* diamond cubic silicon, Pd substitutional (Pd_Si), net spin 0 μB at charge +2 and 1 μB at charge +1: HSE06 (remark: such barriers missed their lab check, and real ones can be far lower) Marcus barrier height for electron trapping at the defect with charge +2 1.73 eV, classical h⁺ capture barrier (CCD curve crossing, q_initial = +1) 0.02 eV, hole capture barrier from Marcus theory (initial charge state +1) 0.02 eV
* bixbyite In2O3 (Ia-3), Bi on In's site, on the In site with 6 O neighbours at a mean 2.19 Å, net spin 0 μB at charge +2 and 1 μB at charge +1, in a metastable form at charge +2: HISS (remark: the host also self-traps holes; from an extrapolated curve; such barriers missed their lab check, and real ones can be far lower) hole capture barrier from Marcus theory (initial charge state +1) 0.27 eV